Simulation summary

We ran r²SCAN ΔSCF on r²SCAN+rVV10 geometries on a surface Cu atom (bonded to 9 Cu, and to Sn of the adsorbate; level with the adsorbate-free surface's top heavy atom; one of 2 alike) beside reacted SnCl4 (split into Cl2Sn (on Cu) and 2 × Cl (on Cu)) on bare Cu(111) (coverage 1.14 per nm²) (remark: its lab check passed, but had no case like this; other products may be lower) and found that its Cu 2p3/2 core-level binding energy relative to E$_{F}$ (calibrated against one experimental peak) is 932.90 eV, its Cu 2p3/2 binding energy shift relative to the substrate peak is 0.10 eV, its Cu 2p3/2 CLS in the initial-state approximation, relative to the substrate peak is 0.03 eV and its screening component of the substrate-referenced copper 2p3/2 binding-energy shift is 0.07 eV.